Mn2HfTaO8 (Cmmm) was studied in r²SCAN+U, where its elastic stiffness C11 equals 498 GPa, its elastic stiffness C12 equals 26.0 GPa, its elastic stiffness C13 equals 113 GPa, its elastic stiffness C22 equals 331 GPa, its elastic stiffness C23 equals 150 GPa and its elastic stiffness C33 equals 476 GPa.